PBEsol+D3 predicts that Al5PAs4 [Cm] (remark: doubtful: it includes the strain energy of another functional's geometry) has a heat of formation of -0.5 eV/atom.
PET-OMAD-S (machine-learned potential) gives HgSb4 (0 0 1) [P21/c] (thickness t = 19.1 Å) a surface energy of 0.4 J m-2.